DFT results

With RPBE+SOC, we obtain for a 2D form of hafnium(IV) sulfide an electron affinity χ of 5.00 eV.
With HSE06 hybrid DFT, we obtain for a 2D form of ordered W0.5Mo0.5S2 (+4% biaxial strain in its plane) an electron affinity χ of 4.52 eV.
Calculations on a 2D form of ordered WS1.5Se0.5 (+0.75% biaxial strain in its plane) with DFT (PBEsol) (remark: doubtful) yield an electron affinity χ of 3.65 eV.
Calculations on a 2D form of Ge2 S5 Sb1 Sc1 (+0.5% biaxial strain in its plane) with DFT (PBEsol) (remark: doubtful) yield an electron affinity χ of 5.64 eV.
With LAK, we obtain for a 2D form of Ge1 Sb2 Se2 Te2 (remark: doubtful: the k-points may have missed a band edge, or a crossing of bands) an electron affinity χ of 4.83 eV.
With DFT (PBE), we obtain for a sheet of HfZrO4 (-1% uniaxial strain in its plane, at right angles to a shortest lattice vector) an electron affinity χ of 3.27 eV.
Calculations on a 2D form of Hf1 S2 Se2 Zr1 (-1% biaxial strain in its plane) with DFT (PBE) yield an electron affinity χ of 5.27 eV.
With PBE+D3(BJ), we obtain for a 2D form of Ge1 Sb4 Sn1 Te8 (-1.6% uniaxial strain in its plane, at right angles to a shortest lattice vector) (remark: doubtful) an electron affinity χ of 4.56 eV.
Calculations on a sheet of WS2 with DFT-LDA yield an electron affinity χ of 3.95 eV.
Calculations on a 2D form of ordered AlSe0.5S0.5 (+2% biaxial strain in its plane) with revPBE (remark: doubtful) yield an electron affinity χ of 3.90 eV.
With WC, we obtain for a 2D form of tellurium(I) iodide (-0.75% biaxial strain in its plane) an electron affinity χ of 4.60 eV.
With HSE06 hybrid DFT, we obtain for a 2D form of indium(II) sulfide an electron affinity χ of 4.06 eV.
Calculations on a 2D form of Bi2 Mn1 Se4 with LDA+U yield an electron affinity χ of 4.83 eV.
Calculations on a sheet of SnGe3Se4 (+0.8% biaxial strain in its plane) with rSCAN (remark: doubtful: it relaxed to a cell whose proportions differ from the given one's by over 8%) yield an electron affinity χ of 3.34 eV.
With r2SCAN meta-GGA, we obtain for a 2D form of ordered SnS1.8Se0.2 (remark: doubtful) an electron affinity χ of 5.18 eV.
Calculations on a 2D form of ordered GeSe0.5Te0.5 (+0.5% biaxial strain in its plane) with r2SCAN+rVV10 yield an electron affinity χ of 3.61 eV.
Calculations on a 2D form of Cr1 Ge1 Te3 (+4% biaxial strain in its plane) with DFT (PBE) yield an electron affinity χ of 4.61 eV.
With SCAN, we obtain for a sheet of ZrPtS4 an electron affinity χ of 5.24 eV.
Calculations on a 2D form of germanium(II) sulfide (+1.5% uniaxial strain along a shortest lattice vector, other dimensions held) with HSE06@PBE yield an electron affinity χ of 3.05 eV.
Calculations on a 2D form of Cd1 Cl6 Ni2 with HSE06 hybrid DFT yield an electron affinity χ of 3.89 eV.
With r2SCAN meta-GGA, we obtain for a 2D form of Pt1 Se2 Te2 Zr1 (-1.5% biaxial strain in its plane) (remark: doubtful) an electron affinity χ of 4.57 eV.
Calculations on a 2D form of zinc(II) chloride with r2SCAN+rVV10 yield an electron affinity χ of 2.82 eV.
Calculations on a sheet of WSeTe with HSE06 hybrid DFT (remark: doubtful) yield an electron affinity χ of 2.97 eV.
With HSE06 hybrid DFT, we obtain for a 2D form of Ca1 Cl4 Mg1 an electron affinity χ of 1.93 eV.
Calculations on a 2D form of Pt1 S2 Se2 Ti1 (on the lattice of SnPtS2Se2) with DFT (PBEsol) (remark: doubtful) yield an electron affinity χ of 5.18 eV.
Calculations on a 2D form of Cl4 Cu1 Mg1 with PBE+D3 yield an electron affinity χ of 5.97 eV.
Calculations on a 2D form of ordered SnS1.5Se0.5 with HSE06 hybrid DFT (remark: doubtful: the cells may differ in a second way, such as a distortion that only some of them made, so their differences needn't come from the stated change) yield an electron affinity χ of 5.20 eV.
With HSE03, we obtain for a 2D form of Bi2 Sc2 Se1 Te5 (remark: doubtful) an electron affinity χ of 3.43 eV.
With HSE06 hybrid DFT, we obtain for a 2D form of titanium(II) bromide (on the lattice of ZrBr2) an electron affinity χ of 4.19 eV.
Calculations on a 2D form of Bi2 Se1 Te2 (+1% biaxial strain in its plane) with DFT (PBE) (remark: doubtful) yield an electron affinity χ of 5.03 eV.
Calculations on a 2D form of Cd1 Se2 Sn1 (+3% uniaxial strain along a shortest lattice vector, other dimensions held) with r2SCAN+D3(BJ) (remark: doubtful) yield an electron affinity χ of 4.16 eV.
Calculations on a 2D form of Na1 Sb1 Se1 Te1 (+2.4% uniaxial strain along a shortest lattice vector) with HSEsol yield an electron affinity χ of 4.59 eV.